Formula & Space group & Functional & Result \\
\hline
K$_{3}$VO(CO$_{3}$)(O$_{2}$)$_{2}$ & Cm, monoclinic & r²SCAN & mean Bader basin volume (K) 19.4 Å³; mean Bader basin volume (V) 6.5 Å³; mean Bader basin volume (C) 3.6 Å³; mean Bader basin volume (O) 15.3 Å³ \\
LiAg$_{2}$PuO$_{4}$ & P2/m, monoclinic & r²SCAN+U & formation energy -1.83 eV/atom \\